At the ωB97M-V with measured sublimation enthalpies and rev-vdW-DF2's formation energy of the solid level, the reaction Ni(Me-amd)2(g) + Si2H6(g) → NiSi2(s) + HMe-amd(g) + CH3NCCH2(g) + CH2NH(g) + 3 H2(g) (HMe-amd: N,N'-dimethylacetamidine, Me-amd: N,N'-dimethylacetamidinate) (remark: this method missed its lab check) shows a reaction enthalpy at 298 K of -0.34 eV.

At the ωB97M-V with measured sublimation enthalpies level, the reaction MoCp(CO)2(NO)(g) + 1/4 CH3CH(CH3)OH(g) → Mo(s) + 1/4 CH3C(CH3)O(g) + 11/8 CH2CHCCH(g) + 3/2 CO2(g) + 1/2 N2(g) (remark: this method missed its lab check) shows a reaction enthalpy at 298 K of -0.20 eV.

At the ωB97M-V with measured sublimation enthalpies level, the reaction Ru(C2H5)Cp(CO)2(g) + 19 O3(g) → Ru(s) + 7 CO2(g) + 2 CO(g) + 19 O2(g) + 5 H2O(g) (remark: this method missed its lab check) shows a reaction enthalpy at 298 K of -76.62 eV.

At the ωB97M(2) with measured sublimation enthalpies level, the reaction IrCp(CO)2(g) + 1/2 HCHO(g) → Ir(s) + CpH(g) + 5/2 CO(g) (remark: the same calculation in ωB97M-V missed its lab check) shows a reaction enthalpy at 298 K of 1.57 eV.

At the CCSD(T) with measured sublimation enthalpies level, the reaction Rh(cod)Cp(g) + 35/2 H2(g) → Rh(s) + 13 CH4(g) (cod: 1,5-cyclooctadiene) shows a reaction enthalpy at 298 K of -12.31 eV.

At the ωB97M-V with measured sublimation enthalpies and rev-vdW-DF2's formation energy of the solid level, the reaction MoCl4(g) + 6 SiH2Cl2(g) → MoSi2(s) + 4 SiCl4(g) + 6 H2(g) (remark: this method missed its lab check) shows a reaction enthalpy at 298 K of -5.53 eV.

At the ωB97M(2) with measured sublimation enthalpies and rev-vdW-DF2's formation energy of the solid level, the reaction IrF6(g) + 8 Al(CH3)2Cl(g) → IrAl(s) + 4 Al(CH3)Cl2(g) + 3 Al(CH3)F2(g) + 9 CH3(g) (remark: the same calculation in ωB97M-V missed its lab check) shows a reaction enthalpy at 298 K of -0.65 eV.